Computed values

| formula | system | method | remark | result |
|---|---|---|---|---|
| hydroxylated rutile SnO2(110), with 4.7 terminal OH and 4.7 bridging OH per nm², after adsorbing 6.2 HF per nm² | reaction HF(g) → HF(surface, split or whole), surface area of 1.29 nm² per cell | RPBE//r2SCAN+rVV10 | not checked against measurements; sensitive to the slab's thickness | mean ΔE_rxn from zero up to this coverage -0.67 eV; average reaction energy from 4.7 per nm² to this coverage -0.36 eV |
| Si(100)-(2×1), with one H on each dimer atom, after replacing 3.4 H per nm² by F | reaction H(surface) + 1/2 F2(g) → F(surface) + 1/2 H2(g), 1.18 nm² cell | r2SCAN+rVV10 | this method missed its lab check on metals | mean ΔE_rxn from zero up to this coverage -3.82 eV |
| H/Ge(100), coverage 3.1 H nm⁻², adsorbed on the clean p(2×2) buckled-dimer reconstruction | reaction 1/2 H2(g) → H(surface), surface area of 1.28 nm² per cell | rev-vdW-DF2//r2SCAN+rVV10 | r2SCAN+rVV10 missed its lab check on metals | mean ΔE_rxn from zero up to this coverage -0.41 eV; average reaction energy from 1.6 per nm² to this coverage -0.42 eV |
| β-Si3N4(10-10) after N → 3 Cl substitution at 1.5 sites/nm² on the clean surface | reaction N(surface) + 3 HCl(g) → 3 Cl(surface) + NH3(g), surface area of 1.32 nm² per cell | rev-vdW-DF2//r2SCAN+rVV10 | not checked against measurements; a rebuilt layer, which a real surface needn't reach | mean ΔE_rxn from zero up to this coverage -5.38 eV; average reaction energy from 0.8 per nm² to this coverage -3.58 eV |